Computed values

Formula; Case; Theory; Remark; Quadrupole coupling C_Q of ¹¹⁵In [MHz]
InGaZnO4 in the amorphous phase; "In atom (bonded to 5 O; 3.55 Å from the defect) at interstitial H (charge -1; as H on metal; nearest metals Zn at 1.7 Å, In at 1.8 Å, Ga at 2.9 Å, Zn at 3.0 Å and In at 3.2 Å)"; LAK on r2SCAN geometries; "such values missed their lab check, which had only other elements; a learned potential made the glass; usually not the lowest form at this charge; includes a lasting rearrangement of the glass"; 244